DFT results

## amorphous In-Ga oxide (In:Ga = 3:1), In atom (bonded to 5 O; 3.56 Å from the defect) at an O vacancy holding one H (charge +1; as H on metal; the missing O was bonded to 4 In; nearest metals In at 2.2 Å, In at 2.3 Å, In at 2.3 Å, In at 2.4 Å and In at 3.6 Å)
r2SCAN results
remark: such values missed their lab check, which had only other elements; a learned potential made the glass
¹¹⁵In NMR quadrupolar coupling parameter C_Q: -393 MHz
asymmetry parameter η of the electric field gradient tensor: 0.43